r2SCAN meta-GGA predicts that Al7MgAg23EuF48 [P1, no. 1] has an incompressibility of 66 GPa.

r2SCAN meta-GGA gives GaY3S6 [Cmc21, no. 36] an incompressibility of 69 GPa.

r²SCAN+rVV10 predicts that FrSbS3 [P21, no. 4] has an incompressibility of 17 GPa.

r2SCAN meta-GGA gives stannite CdCu2SiTe4 an incompressibility of 54 GPa.

r2SCAN meta-GGA predicts that Mo2NaO5 [C2/m, no. 12] has an incompressibility of 125 GPa.

r2SCAN meta-GGA predicts that Ga37Zn17Nb9Ti9 [Immm, no. 71] has an incompressibility of 126 GPa.

r²SCAN+rVV10 gives Ag2CuSbSe4 [I-42m] an incompressibility of 57 GPa.

r²SCAN+U gives Mn5Ba4Rb2TeO18 [R-3m, no. 166] an incompressibility of 104 GPa.